tetragonal ordered LaGa₀.₈Al₀.₂ [P4/mmm, No. 123], (101) facet, 10.9 Å film / HSE06 (remark: doubtful: it includes the strain energy of another functional's geometry) / surface energy σ: 1.15 J/m^2
Cs2Cd2SnTe4 [C2/m], (010) surface, 7.0 Å film / SevenNet-l3i5 (machine-learned potential) / surface energy σ: 0.23 J/m^2
Hf3NbCN2 [Imm2], (010) surface, 9.0 Å film / GAM (remark: doubtful: it includes the strain energy of another functional's geometry) / surface energy σ: 1.33 J/m^2
cubic Ga₂CoRu [Fm-3m, No. 225], (110) facet, 8.3 Å film / SevenNet-l3i5 (machine-learned potential) / surface energy σ: 1.44 J/m^2
tetragonal Sn₂Co₄ScGe₄ [I-42m, No. 121], (001) facet, 8.3 Å film / r²SCAN+rVV10 / surface energy σ: 1.59 J/m^2
ZnO [Pnma], (100) surface, 14.2 Å film / Tersoff (force field) / surface energy σ: 0.57 J/m^2
trigonal ThCs₂I₆ [P-3m1, No. 164], (10-10) facet, 21.7 Å film / SOGGA (remark: doubtful: it includes the strain energy of another functional's geometry) / surface energy σ: 0.06 J/m^2
orthorhombic MoTiHf₂N₂ [Amm2, No. 38], (010) facet, 11.2 Å film / HISS (remark: doubtful: it includes the strain energy of another functional's geometry) / surface energy σ: 2.70 J/m^2
tetragonal Sc₄YMg [P4/mmm, No. 123], (110) facet, 9.4 Å film / r²SCAN+D3(BJ)+SOC (remark: doubtful: it includes the strain energy of another functional's geometry) / surface energy σ: 1.26 J/m^2
orthorhombic Ni₂MgCa₂ [Immm, No. 71], (100) facet, 10.3 Å film / vdW-DF-cx (remark: doubtful: it includes the strain energy of another functional's geometry) / surface energy σ: 1.09 J/m^2
L11-ordered CuAu, (11-20) facet, 12.7 Å film / BLYP (remark: doubtful: it includes the strain energy of another functional's geometry) / surface energy σ: 0.92 J/m^2
orthorhombic NiRhNb [Amm2, No. 38], (100) facet, 9.6 Å film / LDA (remark: doubtful: it includes the strain energy of another functional's geometry) / surface energy σ: 2.75 J/m^2
monoclinic In₃CuAgAu [C2/m, No. 12], (110) facet, 4.7 Å film / r²SCAN+SOC (remark: doubtful: it includes the strain energy of another functional's geometry) / surface energy σ: 0.58 J/m^2
tetragonal Ti₃NbHfC₅ [I4mm, No. 107], (110) facet, 6.6 Å film / r²SCAN+D3(BJ)-ATM+SOC (remark: doubtful: it includes the strain energy of another functional's geometry) / surface energy σ: 1.92 J/m^2
WCo3 [I4/mmm], (100) surface, 8.9 Å film / r²SCAN (remark: doubtful) / surface energy σ: 3.04 J/m^2
monoclinic Cu₆Ni [C2/m, No. 12], (001) facet, 15.0 Å film / r²SCAN (remark: doubtful: it includes the strain energy of another functional's geometry) / surface energy σ: 1.85 J/m^2